First-principles data

| Compound | Symmetry | System | Functional | Lattice thermal conductivity [W/(m K)] | Isotopically pure lattice thermal conductivity [W/(m K)] | Lattice thermal conductivity in 100 nm grains [W/(m K)] | Lattice thermal diffusivity [mm²/s] | Isochoric heat capacity [MJ/(m³ K)] | Heat capacity weighted anharmonic linewidth percent of frequency |
|---|---|---|---|---|---|---|---|---|---|
| Pt2SnO6 | C2/m, monoclinic | at 600 K | r2SCAN+rVV10 | 26 | 26 | 17 | 8.3 | 3.14 | 1.1 |